DFT results

* CaPb3 (Pm-3m, no. 221): PBEsol (remark: doubtful: the cell and its end members may not have kept one structure) energy of mixing from Ca and Pb in the Fm-3m structure -355.4 meV/atom